Simulation summary

crystal, space group, case, method, remark, result
"β-Si₃N₄(0001) (NH₂: 6.0 nm⁻², NH: 6.0 nm⁻²)", -, "band of the antisymmetric N-H stretch of weakly hydrogen-bonded NH2 bonded to Hf and Si (the lower in wavenumber of 2 such; one mode per cell) at the reacting site before the step N-HfCl(NH2)2* + NH3 → N-Hf(NH2)3* + HCl (earlier: HfCl4 binds at N-H and loses Cl as HCl, then NH3 replaces the grafted group's Cl with NH2, releasing HCl (twice)), 1.5 nm² surface cell", rev-vdW-DF2, not checked against measurements, "infrared intensity (per cell, field normal to the surface) 10 km/mol"
"TS for the gas-phase reaction AlH(CH₃)₂ + CH₃CH(CH₃)OH → AlH(CH₃CH(CH₃)O)(CH₃) + CH₄, a protolysis", -, on the singlet surface, ωB97X-D3(BJ), -, Al-C distance (breaking bond) 2.14 Å; Al-C Mayer bond order (breaking bond) 0.66; H-O distance (breaking bond) 1.20 Å; H-O Mayer bond order (breaking bond) 0.45; Al-O distance (forming bond) 1.87 Å; Al-O Mayer bond order (forming bond) 0.62
hydroxylated cubic bixbyite In₂O₃(111) with 3.4 bridging OH groups per nm², -, "reaction O-In(acac)2* + H2O → O-In(OH)(acac)* + Hacac (co-reactant's ligand exchange; following O-H* + In(acac)3 → O-In(acac)2* + Hacac; the grafted In is bonded to one O and one OH of the surface), 1.78 nm² supercell", RPBE//r2SCAN+rVV10, not checked against measurements, "adsorption energy before reaction (negative if bound) -0.53 eV; reaction energy (from the separated reactants to the separated products) 0.29 eV; reaction energy (from the separated reactants to the separated products, at the best site found) 0.26 eV; reaction energy (from the separated reactants to the adsorbed products, before desorption) 0.30 eV; desorption energy of the gaseous product -0.01 eV"
cubic calcium fluoride, -, "Ca-site Zr (Zr_Ca), using elemental reference phases for the atomic chemical potentials", hybrid DFT (HSE06), a hybrid suits this metal reservoir poorly; not checked against measurements, formation energy with Fermi level at valence band top (charge -2) 22.12 eV
process HF + Hf(OH)₃(NHHf(OH)₃) → Hf(OH)₃(NH₂) + HfF(OH)₃ in the aqueous phase, -, "non-ionized species at 1 mol·L⁻¹ in pure water, solvent not modeled explicitly", LC-ωPBE-D3(BJ)/SMD//B3LYP-D4, checked against only a few measurements; the continuum hydrates HF too weakly, Gibbs energy of reaction at 25 °C -123.5 kJ/mol
gas-phase protolysis Nb((CH3)3CN)(N(CH3)2)3 + (CH3)2NNH2 → Nb(CH3N(CH3)NH)((CH3)3CN)(N(CH3)2)2 + HN(CH3)2, -, -, r2SCAN-D4//ωB97X-D3(BJ), the same calculation in ωB97M-V missed its lab check on transition metals' reaction enthalpies, reaction enthalpy at 298 K -32.1 kJ/mol
AlH3 adsorbed on Pt(111), -, -, rev-vdW-DF2, -, zero-point energy change on adsorption 0.06 eV; net Bader charge on the adsorbate 1.22 e; work function change on adsorption (one adsorbate per 1.29 nm²) -0.66 eV; highest harmonic wavenumber of the adsorbate 1808 cm-1
lone Hf adatom on stepped Ti(0001) at the B step (triangular microfacet), -, -, RPBE, "the same calculation in r2SCAN+rVV10 missed its lab check on barriers; the adatom is metastable, as it's lower once it enters or rearranges the surface", "hopping barrier on the upper terrace 0.019 eV; hopping barrier along the step's foot 0.239 eV; barrier for descending the step by a hop, from its upper edge 1.590 eV; Ehrlich-Schwoebel barrier by a hop (descent saddle less terrace saddle) 1.450 eV; barrier for descending the step by exchange, from its upper edge 0.409 eV; Ehrlich-Schwoebel barrier by exchange (descent saddle less terrace saddle) 0.269 eV"
GeAsSe, Pnna, K in an interstitial position (Kᵢ), r2SCAN+rVV10, this charge state isn't settled, Bader charge of the K atom (defect charge +1) 0.78 e; Bader charge of the K atom (defect charge -1) 0.77 e
"single Ta adatom on bare CoSi2(111), ending in a Si-Co-Si trilayer", -, -, rev-vdW-DF2, the same calculation in r2SCAN+rVV10 missed its lab check on barriers, hopping diffusion barrier in the easiest direction 2.236 eV
single yttrium adatom on a bare MgO(100) surface, -, -, r2SCAN+rVV10, this method missed its lab check on barriers, hopping diffusion barrier in the easiest direction 0.722 eV
clean Σ9 (221)[11̄0] symmetric tilt boundary of fcc Ag, -, "tension ⊥ GB, T = 0 K, fixed lateral cell, 80-site bicrystal, min. width 5.8 Å, GB–GB distance 14 Å, E_cut 450 eV, ε vs. clean bicrystal length, tension > 0", DFT (r2SCAN), "a rearranged structure's, as it has already given way in part", normal stress (at 12% strain) 7.4 GPa; normal stress (at 15% strain) 8.0 GPa; normal stress (at 18% strain) 8.8 GPa
"bare tetragonal SrTiO3(001), TiO2-ended", -, "ordered monolayer of the thiol C10H5F17S (R-SH → RS* + H*, R = 1H,1H,2H,2H-perfluorodecyl, H* on a surface anion), 2.2 molecules per nm², 2 per cell", BEEF-vdW on rev-vdW-DF2 geometries, this kind of calculation missed its lab check; such changes were mostly too negative, "change in work function on coating (the step in the vacuum level, with no band bending) 0.66 eV"
NiF₂ (110) surface, -, "reaction Ni* + NH3(g) → Ni(NH3)* at a top Ni atom (originally bonded to 5 F), 1.20 nm² supercell", HSE06-D3(BJ)//r2SCAN+rVV10, not checked against measurements, reaction energy of the ligand's uptake -1.70 eV
bond scission step NiCl₂* → NiCl* + Cl* on the Ni/Si-terminated (111) facet of NiSi at an initial coverage of 5.2 I* per nm², -, supercell area of 1.16 nm², harmonic transition-state theory on r2SCAN+rVV10//rev-vdW-DF2, "the same calculation in rev-vdW-DF2 missed its lab check on clean surfaces' barriers; the barrier may be too high, as the path starts above the reactants' lowest state; the saddle has no imaginary mode on a rigid slab; the layer rearranges into a higher form than its reference, and a lower one may exist; any barrier to entering the layer is left out; the saddle is mainly another motion than the bond's breaking", "log10 of the reaction probability per collision from the gas (300 °C, if the layer doesn't block it) 0.0"
reaction Ta((CH3)3CN)(N(CH3)2)2(NH)* → Ta((CH3)3CN)(N(CH3)2)(NH)* + N(CH3)2* on N-terminated ε-TaN(10-11), -, -, rev-vdW-DF2, -, Ta-N distance in the transition state (breaking bond) 3.08 Å; magnitude of the transition state's imaginary frequency (rigid slab) 73 cm-1; net Bader charge on the adsorbate in the transition state -0.93 e; zero-point correction to the forward barrier -0.05 eV
the reaction MoO2Cl2* → MoOCl2* + O* on Mo(321) precovered with 7.2 CO per nm², -, 1.11 nm² cell, r2SCAN+rVV10//rev-vdW-DF2, "the same calculation in rev-vdW-DF2 missed its lab check on clean surfaces' barriers; the layer rearranges into a higher form than its reference, and a lower one may exist", "energy of the transition state relative to the gas-phase reactant -4.27 eV; energy of the transition state less that on the clean surface, both relative to the gas 2.29 eV"
reaction NiCl₂(g) + SiHCl₃(g) → Ni(SiCl₃)Cl(g) + HCl(g), -, -, ωB97M-V//ωB97X-D3(BJ) (ωB97X-V for some structures), -, "Eckart tunneling factor at the highest transition state (100 °C, singlet path) 1; Eckart tunneling factor at the highest transition state (200 °C, singlet path) 1; Eckart tunneling factor at the highest transition state (300 °C, singlet path) 1; Eckart tunneling factor at the highest transition state (400 °C, singlet path) 1"
nickel monoaluminide (NiAl), Pm3̄m, "random substitution of aluminum by boron, defect-to-lattice-site ratio 6.1:100, corresponding to 12% of the aluminum positions", r2SCAN on PBEsol geometries, many defects may have changed form on relaxing, density of states at the Fermi level 0.37 states/(eV atom)
otherwise clean Ge(001)-(2×1) surface, -, "reaction NH2* → NH* + H* (decomposition of an adsorbed fragment; the group's H moves to a surface Ge atom that is three or more bonds from its site, and its N atom bonds to a surface Ge atom that is bonded to its site) at the two atoms of one dimer (Ge-NH2 and Ge-H), 2.56 nm² supercell", r2SCAN+rVV10, this method missed its lab check on barriers, activation barrier 1.96 eV; reverse barrier (from an intermediate) 1.32 eV
the reaction PtF6* → PtF5* + F* on Si-terminated PtSi(011) (axes b < a < c) precovered with 3.8 CH3 per nm², -, 1.58 nm² cell, rev-vdW-DF2, "this method missed its lab check on clean surfaces' barriers; an adsorbed state may be short-lived; it may split as it lands; no saddle, as the path falls straight to the products; further bonds break past the saddle; the top lies below the separated reactants or products", energy of the proposed path's top above the adsorbed reactant -0.08 eV
amorphous oxide of Ga and Zn in the atomic ratio 2:1, -, "O atom (bonded to 2 Ga and 1 Zn; 3.19 Å from the defect) at interstitial H (charge -1; as H on metal; nearest metals Zn at 1.7 Å, Ga at 1.7 Å, Ga at 3.2 Å, Ga at 3.3 Å and Ga at 3.4 Å)", DFT (r2SCAN), such values missed their lab check; a learned potential made the glass; usually not the lowest form at this charge; includes a lasting rearrangement of the glass, quadrupole coupling C_Q of ¹⁷O -4.25 MHz; field-gradient asymmetry η 0.85
LiF (100) surface, -, "ligand transfer F* + WCl6 → Cl* + WFCl5, which hands Cl to a top Li atom (originally bonded to 5 F), 1.18 nm² supercell", rev-vdW-DF2//r2SCAN+rVV10, r2SCAN+rVV10 missed its lab check on barriers; a higher saddle may lie on the way; a lower path may exist, "activation barrier (from the adsorbed state) 1.28 eV; transition-state energy (relative to the separated reactants) 0.94 eV; reverse barrier (from the adsorbed products) 1.19 eV; overall barrier (largest rise from any state to a later one, desorption included) 1.28 eV"
"hydroxylated monoclinic ZrO₂(001), with 7.5 bridging OH per nm², after replacing 3.7 OH per nm² by F", -, "reaction OH(surface) + 1/2 F2(g) → F(surface) + 1/2 O2(g) + 1/2 H2(g), 1.07 nm² supercell", r2SCAN+rVV10, not checked against measurements, mean reaction energy (from zero up to this coverage) -0.81 eV